Within DFT-r2SCAN, Pt substituting for B in cubic BP is found to have a r_min(Pt–P), charge state q = -1 of 2.18 Å and an off-center displacement of Pt (charge state -1) of 0.18 Å.